Simulation summary

crystal & symmetry & method & mean O–neighbor distance (4 nearest neighbors) [Å] & mean S–neighbor distance (4 nearest neighbors) [Å] \\
\hline
Ga2Li2S3O & Pc & DFT (PBEsol) & 1.930 & 2.362 \\
ZnCdMg2S2O2 & Pm & DFT (PBEsol) & 2.061 & 2.421 \\
Hf5N5SO & Cm & DFT (r2SCAN) & 2.215 & 2.570 \\
Pb4S3O & Pm & rVV10 & 2.653 & 2.952 \\